Calculated properties

Task: estimate the r²SCAN with HSE06's shift result for non-crystalline tin-germanium-tellurium-selenium (11 at.% Sn, 30 at.% Ge, 29 at.% Te and 30 at.% Se) (remark: a learned potential made the glass).
Answer: refractive index at 1550 nm 3.923

Q: What does r²SCAN+rVV10 give for non-crystalline (Zr<sub>0.69</sub>Si<sub>0.26</sub>Hf<sub>0.05</sub>)O<sub>2</sub> (remark: a learned potential made the glass)?
A: The mass per unit volume is 4.811 g/cm3, the E is 116 GPa, the average cation coordination number is 5.82, the average bond length is 2.047 Å and the E<sub>form</sub> is -3.45 eV atom⁻¹.

Q: What does r²SCAN give for amorphous Ge37As28Sb5Te30 (remark: a learned potential made the glass)?
A: The static relative permittivity ε<sub>r</sub> is 28.0.

Task: estimate the r²SCAN with HSE06's shift result for amorphous Sn77Hf23 oxide (remark: a learned potential made the glass).
Answer: calculated optical gap E<sub>opt</sub> from Tauc extrapolation 2.76 eV and refractive index at 633 nm 2.078